SevenNet-l3i5 (machine-learned potential) gives Rh substituting for Sb (site 1 of 2) in hexagonal GeSb4Te7 [P-3m1] (1 in 12) (remark: doubtful: it includes the strain energy of another functional's geometry) an energy of substitution of -0.31 eV.
PBEsol gives the (010) surface of SrFe2ZrO6 [Pmn21] (11.0 Å film) (remark: not the ground state) a WF of 3.94 eV.
PBEsol gives the Sb_Te defect in Sr2OTe [Cmcm, orthorhombic] (sublattice concentration 1/8) (remark: doubtful: the moment doesn't fit the electron count, so bands are partly filled on this k-mesh) a net spin magnetisation per cell of 0.834 μ_B and a maximum site-projected spin moment of 0.389 μ_B.
PBEsol gives Sr2Rh5Ge4 [Fmmm, orthorhombic] a density of states N(E) averaged over approximately EF ± 0.4 eV of 0.389 states/eV per atom.
r2SCAN-L gives the Br_Se defect (site 1 of 3) in Nb2W2S5Se3 [P1, triclinic] (sublattice concentration 1/6) a density of states N(E) averaged over approximately EF ± 0.4 eV of 0.416 states/eV per atom.
r2SCAN+D3(BJ)+SOC gives SrMo6PS7 [P1, triclinic] (two solute atoms near each other) (remark: doubtful: the cells may differ in a second way, such as a distortion that only some of them made, so their differences needn't come from the stated change) a density of states N(E) averaged over approximately EF ± 0.4 eV of 0.375 states/eV per atom.
TM gives the Ga_Ni defect in HfNi2Si2 [I4/mmm, tetragonal] (sublattice concentration 1/10) (remark: doubtful: it includes the strain energy of another functional's geometry) an energy of substitution of 1.34 eV.
PBEsol predicts that Cu substituting for Nb in NbTe4 [C2/c] (1 in 6) has a calculated HOMO-LUMO gap of 0.000 eV.
MGGAC gives a nanosheet of CaHI an ionization potential (IP) of 7.23 eV.
GAM gives the As_S defect in RaS2 [C2/c, monoclinic] (sublattice concentration 1/16) (remark: doubtful: it includes the strain energy of another functional's geometry) an energy of substitution of 1.75 eV.
PBEsol gives the (110) TaNbWMo surface [P4mm, tetragonal] (d_slab = 11.3 Å) a density of states N(E) averaged over approximately EF ± 0.2 eV of 0.805 states/eV per atom.
HISS+SOC predicts that RaAs2O6 [P-31m, trigonal] has a calculated bandgap energy of 6.03 eV.
r2SCAN+SOC gives the (100) Nb5V surface [C2/m, monoclinic] (d_slab = 9.7 Å) a density of states N(E) averaged over approximately EF ± 0.2 eV of 1.065 states/eV per atom.
HSE06 predicts that a neutral La-on-Pt antisite (site 1 of 2) in La5Pt2Sn [Fmmm] (32-atom cell) has a density of states N(E) averaged over approximately EF ± 0.4 eV of 0.796 states/eV per atom.
SevenNet-0 (machine-learned potential) gives the (11-20) surface of BaNiGa2 [R-3m] (4.1 Å film) a specific surface energy of 0.72 J/m2.
PBEsol gives Co6NiCu3 [P3m1] a unit-cell parameter a of 2.463 angstrom and a c-axis length of 20.31 angstrom.
rev-vdW-DF2 gives the V_In (q = 0) defect (site 2 of 2) in InGaBAs3 [P1, triclinic] (24-site supercell, all Δμ = 0 relative to the elemental phases) (remark: doubtful: it includes the strain energy of another functional's geometry) a formation energy E_f of 0.84 eV.
SevenNet-l3i5 (machine-learned potential) gives CaAlAsO [P6_3mc, hexagonal] a mean atomic volume of 19.0 Å^3/atom.
r2SCAN gives a neutral La vacancy in SrLaPt2P2 [P-3m1] (24-atom cell) a density of states N(E) averaged over approximately EF ± 0.4 eV of 0.573 states/eV per atom.
PBEsol gives Ta2Pb2Se3S [Cm, monoclinic] an enthalpy of formation of -0.76 eV per atom.
PBE0 predicts that W substituting for Mo in MoN2 [P-6m2] (1 in 12) has a calculated width of the largest electronic gap close to EF of 1.782 eV and a calculated HOMO-LUMO gap of 1.782 eV.
HSE06 predicts that a film, in (10-10) orientation, of Sc3RhCu2 (thickness ≈ 8 Å, indexed as {211} in the underlying cubic cell, Au substituted for the outermost Cu) has a calculated bandgap energy of 0.00 eV.
SevenNet-l3i5+D3(BJ) (machine-learned potential) predicts that the Pt_Ir defect in IrAl3 [P4_2/mnm, tetragonal] (sublattice concentration 1/8) has an energy of substitution of -0.04 eV.
HSE06 predicts that Au substituting for Pd in La2PdAgSb4 [P-4m2] (1 in 4) (remark: doubtful: it includes the strain energy of another functional's geometry) has an energy of substitution of 0.42 eV.
PBEsol gives the V_Zn (q = 0) defect (next to 2 Ta and 10 Zn) in TaZn7 [Fm-3m, cubic] (32 atoms per supercell) a density of states N(E) averaged over approximately EF ± 0.4 eV of 0.404 states/eV per atom.
GAM predicts that a film, in (010) orientation, of ZrTaC2 (thickness t ≈ 9 Å) has a WF of 3.37 eV.
PET-MAD-S 1.6 (machine-learned potential) predicts that the (100) surface of MgYSc [P4/nmm] (8.4 Å film) has a specific surface energy of 1.12 J/m2.
sX-LDA gives the (010) SnO surface [P2_12_12_1, orthorhombic] (d_slab = 5.4 Å) a calculated Eg^dir of 2.608 eV. In experiments on bulk SnO (P4/nmm), the smallest direct gap is 2.5 eV.
HSE06 predicts that YRh6Si4 [P-6m2] has a density of states N(E) averaged over approximately EF ± 0.4 eV of 0.266 states/eV per atom.
r2SCAN predicts that Fe substituting for Al in Nb4AlC3 [P63/mmc] (16.7% Fe) has a density of states N(E) averaged over approximately EF ± 0.4 eV of 0.281 states/eV per atom, a spin polarisation in the vicinity of the Fermi level of -11.67 %, a net spin magnetisation per cell of 3.21 μ_B and a maximum site-projected spin moment of 3.180 μ_B.
HSE06 predicts that the (100) Pd6CuAs surface [I4/mmm, tetragonal] (d_slab = 10.1 Å) has a WF of 5.03 eV.
LDA gives Tl substituting for In in YInO3 [P63cm] (1 in 6) (remark: doubtful: it includes the strain energy of another functional's geometry) an energy of substitution of 2.42 eV.